Calculated properties

formula & symmetry & system & measured & method & calculated band gap [eV] \\
\hline
Mg3Zn3TeS2Se3 & P31m & - & - & DFT (LDA) & 1.81 \\
W3MoO12 & #38 & uniaxially strained by +1.2% along [010] & - & DFT-PBE & 0.34 \\
Cd3ZnS3Se & #160 & - & - & DFT-PBEsol & 1.01 \\
NbWMo2Se8 & #156 & P = 6 GPa & - & DFT-PBE & 0.00 \\
baddeleyite-type TaNO & - & +1.6% (010) biaxial strain & unstrained TaNO (P21/c): band gap = 2.4 eV (powder, metal-loaded photocatalyst) & WC & 1.88 \\
Bi3TiAl2O9 & #123 & - & - & vdW-DF-C09 & 0.00 \\
Lu2Pd2Si & P4/mbm & - & - & DFT-PBEsol & 0.00 \\
Mo4SSe7 & #156 & - & - & HSE06@PBE & 1.13 \\
WMo3Te8 & P-6m2 & - & - & HSE06@PBE & 1.09 \\
Ge5Si9 & C2 & - & - & HSE06@PBE & 1.10 \\
Ba2TiSnO6 & #123 & - & - & DFT-PBE & 1.81 \\
InGaAlN3 & #156 & - & - & DFT (LDA) & 0.84 \\
Cu2FeSnS4 & Fmm2 & - & Cu2FeSnS4 (I-42m): band gap = 1.5 eV & PBE0 & 1.92 \\
Pt2GeSi & Pmc21 & - & - & PW91 & 0.00 \\
AlB7P8 & #187 & P = 6 GPa & - & DFT-HSE06 & 0.00 \\
Sn2Ge2Se3Te & Pm & +2.25% shear strain between [010] and [001] & - & DFT (LDA) & 0.50 \\